PBEsol on HSE06 geometries run on monoclinic hafnia (P2_1/c, No. 14), C-Ti pair (C_O–Ti_Hf), charge -1, spin 1/2, on the O site with 4 Hf at a mean 2.20 Å, about C1 symmetry, nucleus: O with 3 Hf at 2.04 to 2.15 Å, 2.93 Å from the atom with the most spin (remark: this charge is never the stable one) finished: ¹⁷O isotropic hyperfine coupling constant = -6.64 MHz, anisotropic ¹⁷O hyperfine coupling constant b (A∥ = a + 2b) = -4.26 MHz, ¹⁷O quadrupolar coupling constant CQ = -0.59 MHz, ∫(ρ↑ − ρ↓) dV over the atom's Voronoi cell = 0.031 electrons